SrCu2O3 (space group Pmmn), (100) surface, 8.0 Å film by SevenNet-0 (machine-learned potential) => surface formation energy 0.73 J m⁻²
HgMgTe2(11-20) surface (space group R3m), 6.9 Å film by r2SCAN => surface formation energy 0.28 J m⁻²
AuP2Tl(11-20) surface (space group R3m), 4.0 Å film by PET-MAD-S 1.6 (machine-learned potential) => surface formation energy 0.39 J m⁻²
LiAlO2 (space group P41212), (001) surface, 11.0 Å film by revTPSS (remark: doubtful: it includes the strain energy of another functional's geometry) => surface formation energy 1.67 J m⁻²
GaInO4Zn(11-20) surface (space group R3m), 8.2 Å film by r2SCAN+D3(BJ) => surface formation energy 1.43 J m⁻²
CGe2Pb2Sn(100) surface (space group I-4m2), 6.2 Å film by PBE (remark: doubtful: it includes the strain energy of another functional's geometry) => surface formation energy 0.18 J m⁻²
GePdPtSi(100) surface (space group Pmn21), 3.6 Å film by WC => surface formation energy 1.31 J m⁻²
beta-N4Sn3(0001) surface, 6.9 Å film by PBEsol => surface formation energy 1.38 J m⁻²